Simulation summary

PdIn (space group Pm-3m, #221) | PET-OMat-S (machine-learned potential) | volume: 18.1 Å³/atom